With DFT (PBEsol), we obtain for YLu₂Au₃ (P4/mmm) a 193 nm extinction coefficient of 1.989.
With DFT (PBEsol), we obtain for CsK₂Au₃Sb₂ (R3̄m) a 193 nm extinction coefficient of 1.396.
Calculations on CsSrBi (P4/nmm) with HLE16 yield a 193 nm extinction coefficient of 1.016 and an isotropically averaged refractive index n(λ → ∞) of 2.365.
With rev-vdW-DF2, we obtain for BiTeF (P3m1) a 193 nm extinction coefficient of 1.594.
Calculations on 2H-YCuO₂ (-4.5% equibiaxial strain in (0001)) with HSE06 hybrid DFT (remark: doubtful: two programs disagree under PBEsol) yield a 193 nm extinction coefficient of 0.701.
With r2SCAN meta-GGA, we obtain for RbMgIrCl₆ (P312) a 193 nm extinction coefficient of 1.268.
With DFT (PBEsol), we obtain for CdZnS2 (Amm2) (remark: doubtful: two programs disagree under PBEsol) a 193 nm extinction coefficient of 2.039.
Calculations on perovskite yttrium orthoscandate with DFT (PBEsol) (remark: doubtful: two programs disagree under PBEsol) yield a 193 nm extinction coefficient of 1.246.
Calculations on Hf₂ZrSiSe₈ (P4̄2m) with DFT (PBEsol) yield a 193 nm extinction coefficient of 2.067.
With rev-vdW-DF2, we obtain for H₄GeNI₃ (R3) (remark: doubtful: it relaxed to a cell whose proportions differ from the given one's by over 8%) a 193 nm extinction coefficient of 1.543.
With HSE06+BSE, we obtain for BaBF₅ (Pmn2₁) a 193 nm extinction coefficient of 0.000.
With DFT (PBEsol), we obtain for ordered Tl₂Cd₀.₅Hg₀.₅S₂ (P2/m) a 193 nm extinction coefficient of 1.817.